Simulation summary

| Formula | Space group | Theory | Result |
|---|---|---|---|
| Ca2Zn3Al5 | Ibam | r2SCAN | Ca 3d partial density of states at the Fermi level per eV per Ca atom 0.31; Zn 3d partial density of states at the Fermi level per eV per Zn atom 0.011; Al 3p partial density of states at the Fermi level per eV per Al atom 0.36 |
| KBaBiPoO6 | P21/m | r2SCAN | Ba 5d partial density of states at the Fermi level per eV per Ba atom 0.002; Bi 6s partial density of states at the Fermi level per eV per Bi atom 0.18; Bi 6p partial density of states at the Fermi level per eV per Bi atom 0.032; Po 6p partial density of states at the Fermi level per eV per Po atom 0.018; O 2p partial density of states at the Fermi level per eV per O atom 0.11 |
| Sc2Rh4InGa | P4/mmm | r2SCAN | Sc 3d partial density of states at the Fermi level per eV per Sc atom 0.16; Rh 4d partial density of states at the Fermi level per eV per Rh atom 0.11; In 5s partial density of states at the Fermi level per eV per In atom 0.004; In 5p partial density of states at the Fermi level per eV per In atom 0.17; Ga 4s partial density of states at the Fermi level per eV per Ga atom 0.004; Ga 4p partial density of states at the Fermi level per eV per Ga atom 0.13 |
| ZrP2 | P4/nmm | r2SCAN | Zr 4d partial density of states at the Fermi level per eV per Zr atom 0.25; P 3p partial density of states at the Fermi level per eV per P atom 0.28 |
| SrAlSi2 | Pnma | r2SCAN | Sr 4d partial density of states at the Fermi level per eV per Sr atom 0.17; Al 3p partial density of states at the Fermi level per eV per Al atom 0.054; Si 3p partial density of states at the Fermi level per eV per Si atom 0.22 |
| V5In | Cmmm | r2SCAN | V 3d partial density of states at the Fermi level per eV per V atom 0.64; In 5s partial density of states at the Fermi level per eV per In atom 0.011; In 5p partial density of states at the Fermi level per eV per In atom 0.099 |
| BaScMgSn2 | I-4m2 | r2SCAN | Ba 5d partial density of states at the Fermi level per eV per Ba atom 0.69; Sc 3d partial density of states at the Fermi level per eV per Sc atom 1.25; Sn 5s partial density of states at the Fermi level per eV per Sn atom 0.066; Sn 5p partial density of states at the Fermi level per eV per Sn atom 0.49 |
| Ti6RuAs2 | P-62m | r2SCAN | Ti 3d partial density of states at the Fermi level per eV per Ti atom 1.09; Ru 4d partial density of states at the Fermi level per eV per Ru atom 0.52; As 4s partial density of states at the Fermi level per eV per As atom 0.007; As 4p partial density of states at the Fermi level per eV per As atom 0.056 |